{"compound": "Ca2RhCuGa", "space_group": "Imm2, orthorhombic", "method": "r2SCAN+SOC", "density of states within about 0.2 eV of the Fermi energy [states/eV per atom]": 0.469}
{"compound": "TaMo5", "space_group": "Cmmm, orthorhombic", "method": "PBEsol+SOC", "density of states within about 0.2 eV of the Fermi energy [states/eV per atom]": 0.522}
{"compound": "Sn4Si3C", "space_group": "P3m1, trigonal", "system": "+1.5% biaxial strain in the (0001) plane", "method": "r²SCAN", "density of states within about 0.2 eV of the Fermi energy [states/eV per atom]": 0.084, "energy difference ΔE with respect to the unstrained lattice [meV/atom]": 5.288, "mean in-plane normal stress in the tension-positive convention [GPa]": 2.252}
{"compound": "HfZrS3Te", "space_group": "P3m1", "system": "+0.75% biaxial strain in the (0001) plane", "method": "LAK", "density of states within about 0.2 eV of the Fermi energy [states/eV per atom]": 0.182}
{"compound": "WRuCoPt", "space_group": "Pmmm, orthorhombic", "system": "on the lattice of WRuCoNi", "method": "r²SCAN", "density of states within about 0.2 eV of the Fermi energy [states/eV per atom]": 0.464, "avg. Fermi velocity v_F [10⁵ m/s]": 4.413, "spin polarisation of the electronic states near the Fermi level [%]": 6.80, "highest spin moment of any atom [Bohr magnetons]": 1.023}
{"compound": "MnCo2Sn", "space_group": "Fm-3m, cubic", "system": "-1.5% uniaxial strain along [110]", "measured": "unstrained MnCo2Sn (L2_1, Fm-3m): ordered moment 3.6 μB (for Mn)", "method": "HSE", "density of states within about 0.2 eV of the Fermi energy [states/eV per atom]": 0.586, "spin polarisation of the electronic states near the Fermi level [%]": -61.46, "highest spin moment of any atom [Bohr magnetons]": 4.083}
{"compound": "4H-silver", "system": "+2% biaxial strain in the (0001) plane, other dimensions held", "method": "r²SCAN", "density of states within about 0.2 eV of the Fermi energy [states/eV per atom]": 0.271, "avg. Fermi velocity v_F [10⁵ m/s]": 14.13, "mean in-plane normal stress in the tension-positive convention [GPa]": 4.057}
{"compound": "Hf4GaSnN2", "space_group": "P-6m2, hexagonal", "method": "r²SCAN", "density of states within about 0.2 eV of the Fermi energy [states/eV per atom]": 0.378}
{"compound": "Ag2In", "space_group": "C2/m", "system": "on the lattice of Mg2In", "method": "GGA-PBEsol", "density of states within about 0.2 eV of the Fermi energy [states/eV per atom]": 0.338, "free-carrier plasma energy averaged over all directions [eV]": 7.411, "directionally averaged resistivity–mean free path product [10⁻¹⁶ Ω m²]": 11.08}
{"compound": "AuCd-type MoIr", "system": "-1% biaxial strain in the (001) plane", "method": "vdW-DF2", "density of states within about 0.2 eV of the Fermi energy [states/eV per atom]": 0.797, "avg. Fermi velocity v_F [10⁵ m/s]": 5.053, "energy difference ΔE with respect to the unstrained lattice [meV/atom]": 5.884, "mean in-plane normal stress in the tension-positive convention [GPa]": -5.737}
{"compound": "Ba2N2H", "space_group": "C2/c", "system": "+2% biaxial strain in the (001) plane", "method": "BEEF-vdW", "density of states within about 0.2 eV of the Fermi energy [states/eV per atom]": 0.439, "energy difference ΔE with respect to the unstrained lattice [meV/atom]": 1.455, "mean in-plane normal stress in the tension-positive convention [GPa]": 0.680}
{"compound": "MoCu2", "space_group": "P4/mmm, tetragonal", "method": "r²SCAN", "density of states within about 0.2 eV of the Fermi energy [states/eV per atom]": 0.780, "free-carrier plasma energy averaged over all directions [eV]": 6.704, "free-carrier plasma energy in the ab plane [eV]": 6.290, "Drude plasma frequency for light polarized along c [eV]": 7.464, "directionally averaged resistivity–mean free path product [10⁻¹⁶ Ω m²]": 7.730, "ρλ figure of merit for basal-plane transport [10⁻¹⁶ Ω m²]": 8.963}